[r²SCAN] tetragonal Y2CrO6 in I-42m, #121 (remark: without LO-TO splitting): ω_max(Γ) = 980 cm-1